Crystal  Space group  Case  Functional  Remark  Result  expt.
EuPd3B  Pm-3m  -  PET-OMat-S (machine-learned potential)  -  formation energy -0.51 eV per atom  -
Nb₃W₂Mo₃  Immm  -  DFT-r2SCAN  -  lattice constant a 3.202 Å; lattice constant b 4.515 Å; lattice constant c 18.24 Å; density 11.77 g/cm³; mean distance to the nearest neighbour 2.735 Å; shortest distance from Nb to its first shell of neighbours 2.768 Å  -
V₂Ti₂O₇  Fd-3m  -  DFT-HSE06  -  computed band gap 2.66 eV  -
ThBi  R-3m  uniaxial [0001] strain of -1%  OFR2  -  density of states within about 0.2 eV of the Fermi level 1.145 states/eV per atom; mean Fermi velocity 4.980 10⁵ m/s  -
GaAlBi₂  Aem2  -  DFT-PBEsol  -  volume 31.9 Å³ per atom  -
GeSiC  Ima2  at 3 GPa  SOGGA  -  density of states within about 0.2 eV of the Fermi level 0.365 states/eV per atom  -
In₆WO₁₂  R-3  +1.6% isotropic strain within the (10-10) plane  DD-RSH-CAM  -  computed band gap 4.25 eV  -
Mg₂CuGaSe₄  I-4  at a pressure of 6 GPa  DFT-HSE06  -  onset of strong absorption (10 per μm) 3.634 eV; reflectance at 589 nm 17.58 %; refractive index at 589 nm 2.444; extinction coefficient at 589 nm 0.000; refractive index at 193 nm 2.547; extinction coefficient at 193 nm 1.369  -
Ta₅CoSi₂  P-4m2  -  DFT-r2SCAN  -  volume 15.6 Å³ per atom  -
In₂SSe₂  Immm  -  DFT-r2SCAN  -  formation energy -0.60 eV per atom  -
RbYbS2  P63/mmc  -  DFT-r2SCAN  -  elastic Debye temperature 273.0 K  -
Cd₃HgTe₄  Fmm2  -  M06-SX  -  computed band gap 1.16 eV  Cd0.75Hg0.25Te (alloy, F-43m): optical gap = 1.15 eV (film, electrodeposited as x = 0.72, annealed at 300 C with Hg loss, optical absorption)
NbW₂AlC₂  P6₃/mmc  at the lattice parameters of ZrW₂AlC₂  TM  doubtful: the average over energy may be far from the value at the Fermi level itself, and can even change the other way  density of states within about 0.4 eV of the Fermi level 0.536 states/eV per atom  -
Ti₅Fe₄Ir  P4/mmm  -  DFT-PBEsol  -  density of states within about 0.2 eV of the Fermi level 0.624 states/eV per atom; spin polarisation near the Fermi level 38.55 %; shear modulus (Hill average) 87.46 GPa; Young's modulus (Hill average) 230.9 GPa; elastic constant C11 360.8 GPa; elastic constant C12 126.7 GPa  -
Ba₃Fe₂GeO₉  P-3m1  -  DFT-r2SCAN  doubtful  density of states within about 0.4 eV of the Fermi level 0.240 states/eV per atom  -
B₂S₂O₉  C2  at a pressure of 3 GPa  rev-vdW-DF2  -  computed smallest direct gap 7.059 eV  -